Simulation summary

crystal & method & remark & energy change on dissociation at 0 K [eV] \\
\hline
gas-phase elimination of atomic hydrogen from ZrH$_{2}$⁺ yielding ZrH⁺ & ωB97M-V//ωB97X-D3(BJ) & not checked against measurements & 2.61 \\
HfClBr⁻(g) → HfBr⁻(g) + Cl(g) & ωB97M-V//ωB97X-D3(BJ) & not checked against measurements & 6.05 \\
gas-phase dissociation AlH2(SMe)⁻ → AlH(SMe) + H⁻ & ωB97M-V//ωB97X-D3(BJ) & not checked against measurements & 3.15 \\
gas-phase dissociation TaF4(OSiMe3)⁻ → TaF3(OSiMe3) + F⁻ & ωB97M-V//ωB97X-D3(BJ) & not checked against measurements & 3.58 \\
gas-phase dissociation GaMe(NEt2)⁺ → Ga(NEt2)⁺ + CH3 & ωB97M-V//ωB97X-D3(BJ) & not checked against measurements & 2.62 \\
gas-phase elimination of atomic bromine from AsClBr$_{2}$⁺ yielding AsClBr⁺ & ωB97M-V//ωB97X-D3(BJ) & not checked against measurements & 1.03 \\
ZrI$_{2}$⁻(g) → ZrI⁻(g) + I(g) & ωB97M-V//ωB97X-D3(BJ) & not checked against measurements; a ground state's spin is unsure & 4.29 \\
gas-phase dissociation RuMeF2⁻ → RuMeF + F⁻ & ωB97M-V//ωB97X-D3(BJ) & not checked against measurements & 3.28 \\